r²SCAN on r²SCAN+rVV10 geometries predicts that the reaction Zn-O + CH3OH → Zn-OCH3 + H-O of one molecule with one Zn-O bond in InGaZnO4 (amorphous) (single 2.05 Å bond chosen for low E_TS, 4 O around the attacked Zn, 2 Ga and 2 Zn around the leaving O, whose other bonds make 99°, 113° and 126° with this one) (remark: the same calculation in r2SCAN+rVV10 missed its lab check on reaction energies; a learned potential made the glass; other bonds change too; the search is unsure in glasses with a metal; the molecule falls apart with no barrier) has a net reaction energy E_rxn (reference: molecule in vacuum and empty glass matrix, negative values favorable) of 1.12 eV. CCSD(T)//ωB97X-D3(BJ) predicts that the protonolysis reaction SiH2I2(g) + (CH3)2NNH2(g) → SiH2INHN(CH3)2(g) + HI(g) (remark: the same calculation in ωB97M-V missed its lab check on activation energies; the saddle lies below the separated products; its basis overbinds saddles with such heavy atoms, so the barrier is probably too low) has an enthalpy of activation at 298 K (singlet pathway, from separated reactants) of 5.7 kJ/mol. HSE06 on r²SCAN geometries predicts that a Ga atom (bonded to 4 O; 3.28 Å from the defect) at an O vacancy holding one H (charge +1; as H on metal; the missing O was bonded to 1 In and 2 Ga; nearest metals Ga at 1.7 Å, In at 2.7 Å, Ga at 2.9 Å, Ga at 3.0 Å and Zn at 3.1 Å) in amorphous In-Ga-Zn oxide (In:Ga:Zn = 1:2:1) (remark: such values missed their lab check; a learned potential made the glass) has a quadrupole interaction constant C_Q of the ⁷¹Ga nucleus of 18.2 MHz. HISS predicts that a nearest-neighbor F_{C}–V_{C} pair in 4H-carborundum (on two quasi-cubic C lattice sites, total spin moment 1 μB in the 0 charge state and 0 μB in the -1 charge state) (remark: the carrier changes its orbital on the way; one vibration describes it poorly; such barriers missed their lab check, and real ones can be far lower) has a hole capture barrier from Marcus theory (initial charge state -1) of 1.22 eV. r²SCAN molecular dynamics predicts that the recoil ejection of F from the surface of fluorinated monoclinic HfO2(-111), with 18.3 F per nm² (kick 50° from the outward normal at a random open azimuth to the F atom, which has 1 F-Hf bond to the surface and is outermost, 1.31 nm² cell at 0 K) (remark: not checked against measurements; a weaker kick sends it skimming sideways, and might free it in the end) has a threshold recoil energy of 10.7 eV and a ratio of threshold recoil energy to frozen-atom removal energy of 1.49. PBEsol on rescaled r²SCAN geometries gives a free-standing (110) slab, 5.08 nm thick, of cubic IrAl (#221) (24-layer slab at 300 K, current in the [001] direction) (remark: not checked against measurements) a Sharvin conductance per width G_Sh/W at a Fermi-level offset of -0.2 eV of 25.0 G₀/nm, a Sharvin conductance per width G_Sh/W at a Fermi-level offset of -0.1 eV of 25.1 G₀/nm, a Sharvin conductance per width G_Sh/W at a Fermi-level offset of +0.1 eV of 25.3 G₀/nm and a Sharvin conductance per width G_Sh/W at a Fermi-level offset of +0.2 eV of 32.3 G₀/nm. PBEsol ΔSCF on r²SCAN+rVV10 geometries gives a surface Ti atom (bonded to H and 5 O; 0.7 Å below the adsorbate-free surface's top heavy atom) beside the adsorbed product of the step SiH3* → SiH2* + H* (earlier: SiH3(NiPr2) dissociates at its bond to NiPr2) on bare (101) surface of anatase TiO2 (coverage 0.86 × 10¹⁴ cm⁻²) (remark: its lab check passed, but had no case like this; its calibration, in a metal, may not carry over; the product may have lower forms; less sure, as electrons probably drifted into a level that the hole pulls down; less sure for a transition metal in a compound) a Ti 2p3/2 BE (vs. E_vac of the adsorbate-free surface, one-point calibration to experiment) of 462.38 eV. r²SCAN+rVV10 gives polar orthorhombic Hf0.5Zr0.5O2 doped with 3.12% Mg (cation-site basis) with both compensating (1.56%) and uncompensated (1.56%) vacancies on the O sites (0 GPa, one Zr16Hf15MgO62 quasirandom supercell, spatially uniform +P to −P switching, cross-plane oxygen motion through Pbcm) (remark: this method missed its lab check; real films switch at far lower fields) an intrinsic switching field from the maximum slope of the energy path, forward of 15.5 MV/cm and an intrinsic switching field from the maximum slope of the energy path, backward of 14.9 MV/cm. RPBE//r²SCAN+rVV10 gives the reaction AsH2* → AsH* + H* (decomposition of an adsorbed fragment; the group's H moves to a surface Ge atom that is two bonds from its site, and its As atom bonds to a surface Ge atom that is two bonds from its site) at the two atoms of one dimer (Ge-AsH2 and Ge-H) on otherwise clean 1 ML Ge/Si(001)-(2×1) (lateral cell area of 2.36 nm²) (remark: not checked against measurements; a bare dimer is flat rather than buckled in some state) a ΔE to the best-site product found of -0.18 eV. HSE06 gives Zn on Zr's site in monoclinic ZrO2 (P21/c) (charge -1, spin 1/2, about C1 symmetry, nucleus: O with 3 Zr at 2.07 to 2.18 Å, 2.39 Å from the atom with the most spin) (remark: this charge is never the stable one) a ¹⁷O HFC principal value A_ii (lowest in magnitude) of -3.48 MHz, a ¹⁷O A-tensor eigenvalue of intermediate magnitude of -4.13 MHz, a largest-magnitude principal value of the ¹⁷O hyperfine tensor of -86.1 MHz and a core correction A_1c to the ¹⁷O Fermi-contact hyperfine coupling of 23.3 MHz. RPBE//rev-vdW-DF2 gives the reaction Cu(dmap)2* + H* → Cu(dmap)* + Hdmap* on Al/Cu-terminated η2-CuAl(001) (axes b < c < a) (Hdmap: 1-dimethylamino-2-propanol, dmap: 1-dimethylamino-2-propoxide) (remark: this method puts whole depositions too far uphill) a reaction energy for separately adsorbed reactants and products of -0.07 eV. HSE06 gives nitrogen on the oxygen site near the interface of a-HfO2 on a-InGa3Zn2O8 (z = 1.5 Å into a-InGa3Zn2O8 (z = 0 at interface 1), bonding neighbors: 2 Ga, 1 Hf) (remark: one site in one model) a total spin magnetization in charge state 0 of 1 Bohr magnetons, a minimum bond length at the N atom (N–Ga bond), charge state 0 of 1.889 Å, a net atomic charge on the N atom from IAO population analysis, charge state 0 of -0.65 e and a largest atomic Hirshfeld spin population, on N, charge state 0 of 0.77 Bohr magnetons. r²SCAN+rVV10 gives a free-standing (001) slab of polar orthorhombic (Pca21) ZrO2 with 6 cation layers (polar axis ∥ c, per 1×2 cell of 53 Å²: 2 OH⁻ on the positive face, 2 H⁺ on the negative face, 1 Be-for-Zr substitutions, 1 O vacancy, with Be in the surface cation layer at the positive end of the polarization) (remark: not checked against measurements; includes a lasting rearrangement of the host; sensitive to the arrangement of H) a doping-induced shift of the vacuum level at the positive polar face relative to that at the negative polar face of 0.20 eV. r2SCAN predicts that a nearest-neighbor O_{i}–O_{i} pair in hafnium zirconate (HfZrO4) (#7) (polar orthorhombic phase, Hf and Zr in alternate (001) planes, charge +2, at a 3-fold site of O, C1 symmetry, atom: the O with the shortest nearest-neighbour distance of the defect's 3, with 1 O, 2 Hf and 2 Zr as neighbours) (remark: the structure may be metastable in r2SCAN) has an Einstein frequency along the stiffest axis (all other atoms fixed) of 742 cm-1, a middle principal Einstein frequency of the atom with the rest of the lattice held fixed of 478 cm-1 and an Einstein wavenumber along the softest principal axis (all other atoms fixed) of 299 cm-1. r2SCAN predicts that an O vacancy in amorphous In2O3 (in cells of 150 atoms) (mean over sites) (remark: a learned potential made the glass; not checked against measurements; the RPA puts such levels lower in energy; only 11 of 24 sites gave a value; leaves out sites that trap nothing, so probably too deep for the whole film; some of its traps are shallow in r2SCAN, and may ionise in a larger cell) has a (+2/0) level depth below E_C, both charge states fixed at one site of -0.90 eV. BEEF-vdW on rev-vdW-DF2 geometries gives an ordered monolayer of the amine C18H39N (R-NH2 → RNH2*, R = octadecyl) on pristine Au(111) (remark: this kind of calculation missed its lab check; without the herringbone reconstruction; at one density or more, not every molecule is bonded to the surface) a grafting density giving the lowest per-molecule energy (of 3.92, 4.58 and 5.49) of 5.49 molecules/nm². RPBE on rescaled r²SCAN geometries predicts that a free-standing 1.19 nm thick (101) film of MoSi2 (I4/mmm) (12 atomic layers, both faces Si-terminated and cut 0.99 Å above the next Mo layer, with 7.4 O atoms/nm² adsorbed in an ordered layer on the top face, 300 K, current along [010]) (remark: not checked against measurements) has a width-normalised Sharvin conductance G_Sh/W of 6.94 G₀/nm, a specific ballistic conductance G_b/A of 0.449 ×10¹⁵ S/m², a conductance per unit cross section relative to bulk in the ballistic limit of 4.03, a conductivity ratio σ/σ_bulk assuming equal, constant relaxation times of 2.23 and a ballistic conductance normalized to the clean-film value in the same crystallographic direction of 0.925. PBE0-D3(BJ)/SMD//B3LYP-D4 gives HCl-assisted H2O2 oxidation of the Si–H bond in Si(SiH3)(OH)2-H in water (Si cluster model) (3 additional explicit water molecules, 1 M preassociated etchant, stepwise oxidation) (remark: this method missed its lab check) a Gibbs free energy of activation ΔG‡ at 25 °C for the greatest climb from the reactants or any previously reached minimum of 93.3 kJ/mol and a log10 k (Eyring, per bond, k in s⁻¹, 25 °C, 1 M preassociated etchant) of -3.6. ωB97M-V/SMD//B3LYP-D4 gives the first transition state in the aqueous cleavage of the Si-O bond of SiF3-OSiH3 (a cluster model of SiO2) by HF (no further explicit waters, etchant at 1 mol/L, associative path; at this point: Si-F forms and H transfer) a Wiberg bond index (WBI) for the Si-O bond to the departing group of 0.60, a partial charge on the central Si from IAO population analysis of 2.11 e, an IAO charge q(O) of the leaving atom of -0.91 e and a Wiberg bond order of the Si–F bond being formed of 0.30. HSE06 predicts that Sc on Al's site next to interstitial N in wurtzite AlN (P63mc) (charge +2, spin 1/2, about Cs symmetry, nucleus: N with 3 Al at 1.86 to 1.91 Å and 1 Sc at 2.02 Å, 2.8 Å from the atom with the most spin, mean of 2 alike) has a ¹⁴N HFC principal value A_ii (lowest in magnitude) of 0.50 MHz, a ¹⁴N HFC principal value A_ii (second largest in magnitude) of 0.53 MHz, a largest-magnitude principal value of the ¹⁴N hyperfine tensor of 3.80 MHz and a core-polarization correction to the ¹⁴N Fermi-contact hyperfine coupling of -0.90 MHz. r2SCAN predicts that the point defect Ge_{Ti} in rhombohedral lead zirconate titanate 50/50 (Pb2ZrTiO6) (#160) (remark: this charge state isn't settled) has a Bader charge on Ge for defect charge state q = +2 of 2.56 e. PBEsol on r²SCAN geometries gives Na diffusion by exchange with a vacancy in cubic tantalum(IV) carbide (TaC) (#225) (occupying the Ta lattice site, associated with a missing Ta atom) (remark: not checked against measurements) a solute–vacancy binding energy (positive = attractive) of -0.18 eV. TASK on r²SCAN geometries gives ZnO (P63mc) with Tl on 2.78% of the Zn sites (1.2×10²¹ cm⁻³) (periodic array of neutral dopants, at the undoped r2SCAN lattice, no spin-orbit coupling) (remark: not checked against measurements; its carriers are neither clearly free nor bound) a total moment μ_tot per dopant of 0.94 Bohr magnetons, a local magnetization on Tl of 0.26 Bohr magnetons and a magnetization on the sites adjacent to Tl of 0.45 Bohr magnetons. r2SCAN predicts that cubic cadmium(II) telluride (CdTe) (#216) (under [100] uniaxial compressive stress) has an elastic strain energy per atom under a compressive strain of 24% of 101.8 meV atom⁻¹, an elastic strain energy per atom under a compressive strain of 26% of 116.6 meV atom⁻¹ and an elastic strain energy per atom under a compressive strain of 28% of 132.8 meV atom⁻¹. PBEsol gives H diffusion along the coincidence interface of Cu(111) with Si-terminated 3C-SiC(111) (lattices matched 13:9 by surface cells, in-plane rotation 13.9°, SiC lattice strained to fit by -1.4% and -1.4%) (remark: the same calculation in r2SCAN missed its lab check; an idealized interface) a segregation energy from the Cu lattice interior, most stable bulk site as reference (negative = stable segregation) of -0.13 eV. HSE06 predicts that a nearest-neighbor Y_{Hf}–V_{O} pair in tetragonal hafnium(IV) silicate (HfSiO4) (#141) (charge 0, spin 1/2, about Cs symmetry, nucleus: Hf with 8 O at 2.09 to 2.27 Å, 3.64 Å from the atom with the most spin) (remark: this charge is never the stable one) has a net spin within the atom's Voronoi cell of 0.010 electrons, a spin-up minus spin-down s occupation in the atom's PAW sphere of 0.001 electrons, a p-projected spin magnetization within the atom's PAW sphere of 0.001 electrons and an integrated d spin density inside the atomic PAW sphere of 0.007 electrons. DD-PBE0 on HSE06 geometries predicts that a nearest-neighbor F_{O}–Ga_{Mg} pair in magnesium monoxide (MgO) (charge +1, spin 1/2, about C4v symmetry, nucleus: O with 6 Mg at 2.07 to 2.11 Å, 4.66 Å from the atom with the most spin, mean of 4 alike) (remark: this charge is never the stable one) has a ¹⁷O hyperfine coupling (A_xx + A_yy + A_zz)/3 of -3.47 MHz, an A_dip(¹⁷O) (A∥ = A_iso + 2A_dip) of -0.34 MHz, a ¹⁷O quadrupole coupling constant of 0.13 MHz and a net spin within the atom's Voronoi cell of 0.002 electrons. ωB97M-V//ωB97X-D3(BJ) gives an intermediate of the gas-phase ligand exchange Rh(acac)(cod) + SiCl4 → Rh(cod)Cl + SiCl3OC(CH3)(CHC(CH3)(O)) (singlet, with both the old and the new bonds; acac: acetylacetonate, cod: 1,5-cyclooctadiene) (remark: not checked against measurements) a ΔH_298 with respect to the isolated reactants of 15.2 kJ/mol. LAK on r²SCAN geometries gives a Ga atom (bonded to 5 O; 3.99 Å from the defect) at an O vacancy holding one H (charge +1; as H on metal; the missing O was bonded to 1 Ga and 2 Zn; nearest metals Ga at 1.8 Å, Zn at 1.9 Å, Zn at 2.1 Å, Zn at 2.9 Å and Ga at 3.3 Å) in non-crystalline In–Ga–Zn oxide with [In]:[Ga]:[Zn] = 2:1:3 (remark: such values missed their lab check; a learned potential made the glass) a quadrupole interaction constant C_Q of the ⁷¹Ga nucleus of 17.7 MHz. r²SCAN+rVV10 predicts that the point defect Co_{i} in indium monoarsenide (InAs) has a closest cobalt–arsenic distance, charge state +2 of 2.54 Å and a closest cobalt–arsenic distance, charge state +1 of 2.43 Å. PBEsol predicts that random substitution of iridium by germanium in cubic iridium (Ir) (#225) (12.0 defects per 100 lattice sites) has a typical nearest-neighbour Ge–Ge separation of 2.95 Å, a typical separation of Ge from its nearest Ir neighbour of 2.59 Å and a typical nearest-neighbour Ir–Ir separation of 2.68 Å. LC-ωPBE-D3(BJ)/SMD//B3LYP-D4 gives the aqueous cleavage of the Si-O bond of Si-OH at a corner of the cube Si8O12, whose other corners bear H (a cluster model of SiO2) by OH⁻ (3 added explicit waters, c(etchant) = 1 mol/L, along the associative path) (remark: this method missed its lab check) a ΔG_RC relative to isolated reactants (T = 25 °C) of -14.0 kJ/mol, a ΔG at 25 °C from the separated reactants to the first transition state (Si–O bond formation with hydrogen transfer) of 53.7 kJ/mol, a ΔG_IM relative to the sum of the isolated reactants (adduct intermediate, T = 25 °C) of 10.6 kJ/mol, a ΔG‡ of the second TS (Si–O scission with H transfer, 25 °C) measured from the separated reactants of 53.8 kJ/mol and a ΔG_PC relative to isolated reactants (T = 25 °C) of -13.4 kJ/mol.